At the MACE-MPA-0 (machine-learned potential) level, Bi2 O6 Se1 [Ccce] shows a volume of 14.4 Å³ per atom.